r²SCAN+rVV10 gives the reaction O-H* + SiMe3(NEt2) → O-SiMe2(NEt2)* + CH4 (first ligand exchange) on hydroxylated (101) surface of α-cristobalite SiO2, 4.9 OH nm⁻², all single silanols (1.63 nm² slab cell) a QTAIM (Bader) charge of the reacting O atom at the transition state of -1.59 e, a QTAIM (Bader) charge of the reacting H atom at the transition state of 0.06 e, a QTAIM (Bader) charge of the reacting Si atom at the transition state of 2.90 e and a QTAIM (Bader) charge of the reacting C atom at the transition state of -0.17 e.
r²SCAN+rVV10 gives the reaction O-[C3H9Si]* + WCl5 → O-WCl4* + [C3H9Si]Cl at a full inhibitor layer of (dimethylamino)trimethylsilane (bound by SiMe3(NMe2) + H* → SiC3H9* + C2H7N; 2.7 per nm²), less one molecule per cell, on amorphous Al2O3 with 7.2 OH per nm² (1.11 nm² cell) (remark: one patch of a glass that a learned potential made; the slab has a lower form) a partial charge of the reacting O atom at the transition state from Bader analysis of -1.33 e, a partial charge of the reacting Si atom at the transition state from Bader analysis of 2.85 e, a partial charge of the reacting W atom at the transition state from Bader analysis of 2.42 e and a partial charge of the reacting Cl atom at the transition state from Bader analysis of -0.60 e.